- short-circuited Mo(110)/Pca2_1-Hf0.5Zr0.5O2(001)/Mo(110) heterostructure, 8 cation planes thick, ordered alloy, bcc Mo strained to fit the film, abrupt single-domain model, polarization relative to cubic fluorite, Ti replacing the metal in the top electrode's first plane: LDA on r2SCAN+rVV10 geometries (remark: not checked against measurements; a band edge is near the Fermi level in r2SCAN+rVV10, so carriers may spill into the film; electrons in the film probably pin an interface's barrier) difference in average electron barrier height of the two interfaces (polarization up minus down) -0.39 eV
- tetragonal PbZr0.5Ti0.5O3(001) thin film (space group P4mm) with rhodium (001) top and bottom electrodes shorted together, 16 cation planes thick, ending in (Zr,Ti)O2 below and PbO above, ordered alloy, fcc Rh strained to fit the film, single domain: PBEsol on r2SCAN+rVV10 geometries (remark: not checked against measurements; the electrode is strained by up to 6.0%; an interface reacted) difference in average electron barrier height of the two interfaces (polarization up minus down) 0.34 eV, energy difference between polarization states (up minus down) -0.72 J/m²